According to r²SCAN, Au₄LaSi₂ in Cmmm has a unscreened plasma energy of free electrons of 5.39 eV, a least unscreened plasma energy over polarisations of 5.22 eV, a lowest plasmon of 12.85 eV, a plasmonic quality −ε1/ε2 at 633 nm of 0.14, a sunlight absorbed by an opaque piece of 39 % and a daylight through a 10 nm film of 28 %.